| compound | system | theory | remark | result |
|---|---|---|---|---|
| non-crystalline SiO₂ with 4.1 surface OH groups per square nanometer | reaction O-H* + Ru(EtCp)(dmpd) → O-Ru(EtCp)* + Hdmpd (Ru(EtCp)(dmpd) = (2,4-dimethylpentadienyl)(ethylcyclopentadienyl)ruthenium) at a full inhibitor layer of trimethoxy(propyl)silane (bound by Si(nPr)(OMe)3 + H* → SiC5H13O2* + CH4O; 2.8 per nm²), less one molecule per cell,, 1.45 nm² cell, gas at 10 Pa | transition-state theory on ωB97M-V//r²SCAN+rVV10 | not checked against measurements; one patch of a glass that a learned potential made; the slab has a lower form; with estimated vibrations | common logarithm of the net per-site reaction rate in s⁻¹ at 150 °C, competition from other reactions ignored -8.5; common logarithm of the net per-site reaction rate in s⁻¹ at 250 °C, competition from other reactions ignored -5.9; common logarithm of the net per-site reaction rate in s⁻¹ at 350 °C, competition from other reactions ignored -4.3 |
| TiN (100), bare | reaction RuO4 → RuO3* + O* at a full inhibitor layer of 1,3-dimethylimidazol-2-ylidene (bound by IMe → C5H7N2* + ½ H2; 3.4 per nm²), 1.78 nm² cell, gas at 10 Pa | transition-state theory on optB88-vdW//r²SCAN+rVV10 | not checked against measurements; from a constrained structure, not a true saddle; its electronic state is in doubt; other bonds change too; with estimated vibrations | common logarithm of the net per-site reaction rate in s⁻¹ at 150 °C, competition from other reactions ignored 4.3; common logarithm of the net per-site reaction rate in s⁻¹ at 250 °C, competition from other reactions ignored 4.3; common logarithm of the net per-site reaction rate in s⁻¹ at 350 °C, competition from other reactions ignored 4.2 |
| a-Si₃N₄ with an areal density of 4.3 per nm² for NH₂ and 4.3 per nm² for NH | reaction N-H* + AlCl3 → N-AlCl2* + HCl, 1.16 nm² cell, gas at 10 Pa | transition-state theory on ωB97M-V//r²SCAN+rVV10 | r2SCAN+rVV10 missed its lab check on sticking probabilities; its edge-sharing tetrahedra may be unusually reactive; one patch of a glass that a learned potential made; the adsorbed by-product has given its proton to another atom; the slab has a lower form | common logarithm of the net per-site reaction rate in s⁻¹ at 150 °C, competition from other reactions ignored -1.4; common logarithm of the net per-site reaction rate in s⁻¹ at 250 °C, competition from other reactions ignored 1.4; common logarithm of the net per-site reaction rate in s⁻¹ at 350 °C, competition from other reactions ignored 3.2; common logarithm of the net per-site reaction rate in s⁻¹ at 450 °C, competition from other reactions ignored 4.0 |
| pristine Cu(111) | reaction [C5H7O2]* + Hf(OtBu)4 → OtBu* + [C5H7O2]Hf(OtBu)3* (Hf(OtBu)4 = tetrakis(tert-butoxo)hafnium) at a full inhibitor layer of acetylacetone (enol) (bound by Hacac → C5H7O2* + ½ H2; 2.7 per nm²), 1.48 nm² cell, gas at 10 Pa | transition-state theory on optB88-vdW//r²SCAN+rVV10 | not checked against measurements; a product has no bond to the surface, and might desorb; from a constrained structure, not a true saddle; with estimated vibrations | common logarithm of the net per-site reaction rate in s⁻¹ at 150 °C, competition from other reactions ignored -6.6; common logarithm of the net per-site reaction rate in s⁻¹ at 250 °C, competition from other reactions ignored -6.2; common logarithm of the net per-site reaction rate in s⁻¹ at 350 °C, competition from other reactions ignored -5.9 |
| pristine Ru(0001) | reaction [C5H6O2]H* + HfCp(OMe)3 → [C5H6O2]Hf(C5H5)(OMe)2* + MeOH (HfCp(OMe)3 = (cyclopentadienyl)trimethoxohafnium) at a full inhibitor layer of acetylacetone (enol) (bound by Hacac → C5H7O2* + ½ H2; 2.5 per nm²), 1.57 nm² cell, gas at 10 Pa | transition-state theory on r²SCAN+rVV10 | not checked against measurements; with estimated vibrations | common logarithm of the net per-site reaction rate in s⁻¹ at 150 °C, competition from other reactions ignored -6.2; common logarithm of the net per-site reaction rate in s⁻¹ at 250 °C, competition from other reactions ignored -6.2; common logarithm of the net per-site reaction rate in s⁻¹ at 350 °C, competition from other reactions ignored -6.1 |
| amorphous Al2O3 with 7.2 OH per nm² | reaction SnCl4 → SnCl3* + Cl*, 1.11 nm² cell, gas at 10 Pa | transition-state theory on ωB97M-V//r²SCAN+rVV10 | r2SCAN+rVV10 missed its lab check on sticking probabilities; one patch of a glass that a learned potential made; other bonds change too; the product can fall back, so it assumes a further step that takes 1 s; the slab has a lower form; with estimated vibrations | common logarithm of the net per-site reaction rate in s⁻¹ at 150 °C, competition from other reactions ignored -6.7; common logarithm of the net per-site reaction rate in s⁻¹ at 250 °C, competition from other reactions ignored -5.7; common logarithm of the net per-site reaction rate in s⁻¹ at 350 °C, competition from other reactions ignored -6.3; common logarithm of the net per-site reaction rate in s⁻¹ at 450 °C, competition from other reactions ignored -7.5 |
| pristine W(110) | reaction [C4H7O]* + Mo(PhEt)2 → [C4H7O]Mo(PhEt)* + PhEt (Mo(PhEt)2 = bis(ethylbenzene)molybdenum) at a full inhibitor layer of butanal (bound by butanal → C4H7O* + ½ H2; 4.0 per nm²), 1.48 nm² cell, gas at 10 Pa | transition-state theory on optB88-vdW//r²SCAN+rVV10 | not checked against measurements; a structure isn't fully relaxed; from a constrained structure, not a true saddle; the separated products may be too high; with estimated vibrations | common logarithm of the net per-site reaction rate in s⁻¹ at 150 °C, competition from other reactions ignored -13.5; common logarithm of the net per-site reaction rate in s⁻¹ at 250 °C, competition from other reactions ignored -11.4; common logarithm of the net per-site reaction rate in s⁻¹ at 350 °C, competition from other reactions ignored -10.0 |
| non-crystalline HfO₂ with 6.7 surface OH groups per square nanometer | reaction O-H* + Ru(EtCp)2 → O-Ru(EtCp)* + EtCpH (Ru(EtCp)2 = bis(ethylcyclopentadienyl)ruthenium) at a full inhibitor layer of aniline (bound by aniline + OH* → C6H6N* + H2O; 4.2 per nm²), 1.19 nm² cell, gas at 10 Pa | transition-state theory on rev-vdW-DF2//r²SCAN+rVV10 | not checked against measurements; from a constrained structure, not a true saddle; one patch of a glass that a learned potential made; the final products' energy is unknown; with estimated vibrations | common logarithm of the net per-site reaction rate in s⁻¹ at 150 °C, competition from other reactions ignored -58.3; common logarithm of the net per-site reaction rate in s⁻¹ at 250 °C, competition from other reactions ignored -47.5; common logarithm of the net per-site reaction rate in s⁻¹ at 350 °C, competition from other reactions ignored -40.2 |
| pristine Mo(110) | reaction MoCl5 → MoCl4* + Cl* at a full inhibitor layer of 1-octanethiol (bound by OctSH → C8H17S* + ½ H2; 5.9 per nm²), 1.54 nm² cell, gas at 10 Pa | transition-state theory on r²SCAN+rVV10 | not checked against measurements; from a constrained structure, not a true saddle; the adsorbed precursor is ionized, so this holds only at about one per cell; the final products' energy is unknown; the top may be a constrained point on the way into the layer; with estimated vibrations | common logarithm of the net per-site reaction rate in s⁻¹ at 250 °C, competition from other reactions ignored -18.8; common logarithm of the net per-site reaction rate in s⁻¹ at 400 °C, competition from other reactions ignored -14.8; common logarithm of the net per-site reaction rate in s⁻¹ at 550 °C, competition from other reactions ignored -12.2 |